{"compound": "FeCoSr2O6", "space_group": "I4/mmm, tetragonal", "method": "r²SCAN+U", "mass density [g cm⁻³]": 5.62, "decomposition energy ΔEd (compound minus competing phases) [meV/atom]": 32, "electronic DOS g(EF) [per eV per atom]": 0.11}
{"compound": "La5NiSnAs", "space_group": "Fmmm", "method": "r2SCAN", "mass density [g cm⁻³]": 6.57, "decomposition energy ΔEd (compound minus competing phases) [meV/atom]": 44, "cohesive energy per atom [eV per atom]": 4.58, "electronic DOS g(EF) [per eV per atom]": 0.74}
{"compound": "Sc5Ni4Sb5", "space_group": "I-4", "method": "PBE", "mass density [g cm⁻³]": 6.28, "decomposition energy ΔEd (compound minus competing phases) [meV/atom]": 19, "cohesive energy per atom [eV per atom]": 4.68, "electronic DOS g(EF) [per eV per atom]": 0.12}
{"compound": "Heusler PbPd2Sc", "method": "r2SCAN", "mass density [g cm⁻³]": 10.56, "decomposition energy ΔEd (compound minus competing phases) [meV/atom]": 9, "cohesive energy per atom [eV per atom]": 4.46, "electronic DOS g(EF) [per eV per atom]": 0.44}
{"compound": "HfV2S4", "space_group": "P2/m", "method": "r2SCAN", "mass density [g cm⁻³]": 5.29, "decomposition energy ΔEd (compound minus competing phases) [meV/atom]": -4, "cohesive energy per atom [eV per atom]": 5.46, "electronic DOS g(EF) [per eV per atom]": 0.05}
{"compound": "HgBrCl", "space_group": "Cmc2_1, orthorhombic", "measured": "HgBrCl (phase not stated): density = 5.72 g/cm³", "method": "r²SCAN+D4", "mass density [g cm⁻³]": 5.70, "decomposition energy ΔEd (compound minus competing phases) [meV/atom]": 5}
{"compound": "monoclinic TlGaSe2", "space_group": "C2/c", "measured": "density = 6.4 g/cm³", "method": "r2SCAN", "mass density [g cm⁻³]": 6.27, "decomposition energy ΔEd (compound minus competing phases) [meV/atom]": -85, "cohesive energy per atom [eV per atom]": 3.19}
{"compound": "RhYCa", "space_group": "Pnma, orthorhombic", "method": "r2SCAN", "mass density [g cm⁻³]": 5.08, "decomposition energy ΔEd (compound minus competing phases) [meV/atom]": 51, "cohesive energy per atom [eV per atom]": 4.41, "electronic DOS g(EF) [per eV per atom]": 0.25}
{"compound": "TlCs3F6", "space_group": "R-3c, rhombohedral", "method": "r2SCAN", "mass density [g cm⁻³]": 4.80, "decomposition energy ΔEd (compound minus competing phases) [meV/atom]": -11, "cohesive energy per atom [eV per atom]": 3.59}
{"compound": "BiAlSiO5", "space_group": "P-1", "method": "PBE", "mass density [g cm⁻³]": 6.19, "cohesive energy per atom [eV per atom]": 5.61}
{"compound": "GaNiTa5P", "space_group": "Fmmm, orthorhombic", "system": "spin polarization neglected", "method": "r2SCAN", "mass density [g cm⁻³]": 14.11, "cohesive energy per atom [eV per atom]": 6.80, "electronic DOS g(EF) [per eV per atom]": 0.43}
{"compound": "TiAlAc2O6", "space_group": "C2/m, monoclinic", "method": "r²SCAN+U", "mass density [g cm⁻³]": 8.43, "decomposition energy ΔEd (compound minus competing phases) [meV/atom]": 6}
{"compound": "MnBe3O4", "space_group": "P-43m, cubic", "method": "r²SCAN+U", "mass density [g cm⁻³]": 3.62, "decomposition energy ΔEd (compound minus competing phases) [meV/atom]": 224}
{"compound": "Sc4S6O23", "space_group": "P1, triclinic", "method": "r2SCAN", "mass density [g cm⁻³]": 2.51, "decomposition energy ΔEd (compound minus competing phases) [meV/atom]": 29, "cohesive energy per atom [eV per atom]": 5.23}
{"compound": "ZnNa2O2", "space_group": "P2_1/c, monoclinic", "method": "r2SCAN", "mass density [g cm⁻³]": 3.68, "decomposition energy ΔEd (compound minus competing phases) [meV/atom]": -4, "cohesive energy per atom [eV per atom]": 3.40}
{"compound": "MnLaN2", "space_group": "I-42d, tetragonal", "method": "PBE", "mass density [g cm⁻³]": 6.66, "decomposition energy ΔEd (compound minus competing phases) [meV/atom]": 165, "cohesive energy per atom [eV per atom]": 5.36, "electronic DOS g(EF) [per eV per atom]": 0.25}
{"compound": "Ga9Ru3Co2Gd2", "space_group": "I4/mmm, tetragonal", "method": "r2SCAN", "mass density [g cm⁻³]": 9.15, "decomposition energy ΔEd (compound minus competing phases) [meV/atom]": 39, "cohesive energy per atom [eV per atom]": 4.33, "electronic DOS g(EF) [per eV per atom]": 0.29}
{"compound": "FeMg6O8", "space_group": "Fm-3m, cubic", "method": "r²SCAN+U", "mass density [g cm⁻³]": 3.76, "decomposition energy ΔEd (compound minus competing phases) [meV/atom]": 18}
{"compound": "Fe2ZnK4GeS8", "space_group": "P2, monoclinic", "method": "r2SCAN", "mass density [g cm⁻³]": 2.65, "decomposition energy ΔEd (compound minus competing phases) [meV/atom]": 28, "cohesive energy per atom [eV per atom]": 3.64}
{"compound": "YCa2AgSe4", "space_group": "I4/mmm, tetragonal", "method": "PBEsol", "mass density [g cm⁻³]": 5.08}
{"compound": "CuMnLi3P2", "space_group": "P4/nmm, tetragonal", "method": "r2SCAN", "mass density [g cm⁻³]": 3.42, "decomposition energy ΔEd (compound minus competing phases) [meV/atom]": 81, "cohesive energy per atom [eV per atom]": 3.27}
{"compound": "LiPb2O2Cl", "space_group": "Cmc21", "method": "r²SCAN+rVV10", "mass density [g cm⁻³]": 6.45, "cohesive energy per atom [eV per atom]": 4.00}
{"compound": "CsKCl2O8", "space_group": "R-3m, rhombohedral", "method": "r²SCAN+rVV10", "mass density [g cm⁻³]": 3.15, "decomposition energy ΔEd (compound minus competing phases) [meV/atom]": 7, "cohesive energy per atom [eV per atom]": 3.07}
{"compound": "InNaSe2", "space_group": "R-3m, rhombohedral", "method": "r2SCAN", "mass density [g cm⁻³]": 5.10, "decomposition energy ΔEd (compound minus competing phases) [meV/atom]": -45, "cohesive energy per atom [eV per atom]": 3.14}